Simulation summary

| crystal | space group | case | method | remark | density of states within about 0.4 eV of the Fermi level [states/eV per atom] |
|---|---|---|---|---|---|
| Zr₂CN | P4/mmm, tetragonal | sulfur atom occupying a nitrogen lattice site (S_N), substituted fraction x = 1/8 | AM05 | - | 0.257 |
| B₂CTe | R3m, rhombohedral | selenium atom occupying a tellurium lattice site (Se_Te), substituted fraction x = 1/7 | PBE | - | 0.205 |
| B2 NiAl | Pm-3m | - | r2SCAN | - | 0.416 |
| HfRu | Cmmm | neutral Ru vacancy, under -2% of biaxial strain in the (110) plane, 32-atom cell | PBEsol | - | 0.305 |
| Al2Cu | P-3m1 | - | LDA | doubtful | 0.255 |
| WNbSe₂Te₂ | P3m1, trigonal | antimony atom occupying a tellurium lattice site (Sb_Te) (next to 3 Nb), substituted fraction x = 1/8 | vdW-DF | - | 0.444 |
| RbKBa6 | P-6m2 | neutral Rb-on-Ba antisite (site 1 of 2), 24-atom cell | PBE | - | 1.114 |
| TiMoS4 | P-6m2 | - | r2SCAN+rVV10 | - | 0.168 |
| TaHf₄C₅ | I4/m, tetragonal | chlorine atom occupying a carbon lattice site (Cl_C) (next to 4 Hf and 2 Ta), 20% Cl doping | revPBE | - | 0.407 |
| ordered Zr₀.₂Ti₀.₈N | I4/m, tetragonal | neutral missing nitrogen atom (V_N) (next to 5 Ti and 1 Zr), simulation box of 30 atoms | r2SCAN | - | 0.438 |
| SnHfTe₃S | Pm, monoclinic | neutral sulfur-on-tin antisite defect (S_Sn), simulation box of 24 atoms | LDA | doubtful: the average over energy may be far from the value at the Fermi level itself, and can even change the other way | 0.295 |
| Ga₃PSb₂ | P3m1, trigonal | neutral native gallium interstitial (Gaᵢ), simulation box of 24 atoms | PBEsol | - | 0.137 |